Computed values

When SrIn4 (I4/mmm) is calculated with r²SCAN, the density is 6.222 g/cc, the avg. NN distance r_NN is 3.041 angstrom, the unit cell dimension a is 4.908 angstrom, the cell parameter along the c axis is 12.12 angstrom and the ⟨d⟩ from the Sr site to its 16 NNs is 3.819 angstrom.